LDA gives the (010) surface of Cu2InSeS2 (Cc) (5.8 Å film) (remark: doubtful) a work function of 5.8 eV.
HSE predicts that the (11-20) surface of HgGa4As4S (R3m) (8.0 Å film) has a calculated band gap of 2.0 eV.
N12 gives a neutral vacant Pd site (Va_Pd) (next to 4 Nb and 8 Pd) in NbPd6Cu (P4/mmm, #123) (32-atom simulation cell) a density of states within about 0.4 eV of the Fermi level of 0.717 states/eV per atom.
BLYP predicts that the (10-10) surface of CrIr2 (P-62m) (12.4 Å film) has a work function of 4.4 eV.
vdW-DF2 predicts that a (110)-oriented Ta3W2Ru surface (P4/mmm, #123) (6.8-Å-thick slab) (remark: doubtful: it includes the strain energy of another functional's geometry) has a surface energy of 2.4 J/m².
r²SCAN+rVV10 predicts that a neutral Ni vacancy in Ca2Ni2Zn (Immm) (40-atom cell, from the pure elements) has a defect formation energy of 0.8 eV.
r²SCAN0 gives vysotskite (PdS) a calculated widest gap near the Fermi level of 1.646 eV and a calculated gap between filled and empty levels of 1.646 eV. When PdS (P42/m) is measured, the band gap is 1.6 eV.
HSE predicts that Pb4SnSSe4 (I4/m, #87) has a volume of 28 Å³ per atom.